First-principles data

Compound & Symmetry & Method & Remark & a-axis phonon-limited resistivity at 673 K [micro-ohm cm] & Phonon-limited electrical resistivity along b at 673 K [micro-ohm cm] & Electrical resistivity due to phonon scattering at 673 K, current along c [micro-ohm cm] & Direction-averaged phonon-limited resistivity at 673 K [micro-ohm cm] \\
\hline
YCoGe2 & Cmcm & PBEsol + Boltzmann transport & the same calculation in r2SCAN missed its lab check & 43.7 & 145 & 35.0 & 51.5 \\